Calculated properties

Q: What does PET-MAD-S 1.6 (machine-learned potential) give for the (100) surface of CuIn2PS2 (space group I-4m2) (6.0 Å film)?
A: The γ$_{surf}$ is 0.72 J/m^2.

Q: What does HSEsol give for a (010)-oriented film of ordered Sc$_{0.25}$In$_{0.5}$Al$_{0.25}$N (about 8 Å thick (on the ordered crystal's own axes), with As for the outermost N)?
A: The CBM depth below vacuum is 4.23 eV.

Task: estimate the LDA result for TaNb$_{2}$Si$_{6}$ (space group C222) (remark: doubtful: it includes the strain energy of another functional's geometry).
Answer: excess enthalpy over a mechanical mixture of P6222 TaSi$_{2}$ and P6222 NbSi$_{2}$ -0.775 meV per atom

Task: estimate the PBEsol result for PtNiAl$_{2}$(100) surface (space group P2$_{1}$) (4.7 Å film).
Answer: near-Fermi-level density of states (DOS, window half-width ≈ 0.2 eV) 0.562 states/eV per atom

Task: estimate the PET-OMat-S (machine-learned potential) result for the (010) surface of TaW (space group Cmme) (4.6 Å film).
Answer: γ$_{surf}$ 2.68 J/m^2

Task: estimate the LDA result for RuSi$_{2}$ (space group Fm$\bar{3}$m).
Answer: near-Fermi-level density of states (DOS, window half-width ≈ 0.4 eV) 0.626 states/eV per atom

Q: What does PBEsol give for $\mathrm{C_{N}}$ (next to 1 Hf, 1 Nb and 4 Zr) in Hf$_{2}$Zr$_{3}$NbN$_{6}$ (space group P2/m) (1 in 12)?
A: The lattice parameter a is 5.539 angstrom, the b-axis lattice constant is 3.197 angstrom, the lattice constant c is 7.797 angstrom, the ⟨d$_{NN}$⟩ (dopant site, 6-fold coordination) is 2.239 angstrom and the relative variation of the volume per atom is 0.640 %.

Task: estimate the PBEsol result for $\mathrm{As_{Te}}$ in Li$_{3}$SbTe$_{4}$ (space group P$\bar{4}$3m) (1 in 16).
Answer: substitution energy E$_{sub}$ 1.54 eV

Q: What does PBEsol give for a neutral In vacancy (site 1 of 2) in In2GaAlN4 (space group I-4) (32-atom cell)?
A: The mean radial displacement of the defect's first coordination shell (positive outward) is 0.348 angstrom and the largest displacement magnitude among host-lattice atoms is 0.351 angstrom.

Q: What does PBE give for ordered In$_{0.75}$Al$_{0.25}$N(11$\bar{2}$0) surface (space group P3m1) (8.6 Å film)?
A: The CBM depth below vacuum is 4.70 eV.

Q: What does PBE give for $\mathrm{Ga_{Zn}}$ in ordered Cd$_{0.75}$Zn$_{0.25}$S (space group P3m1) (under -2.4% of biaxial strain in the (0001) plane (on the ordered crystal's own axes), 1 in 4) (remark: doubtful: it includes the strain energy of another functional's geometry)?
A: The substitution energy E$_{sub}$ is 1.19 eV.

Q: What does LDA give for the (11-20) surface of La2GaAlO6 (space group R-3) (10.8 Å film)?
A: The CBM depth below vacuum is 3.23 eV.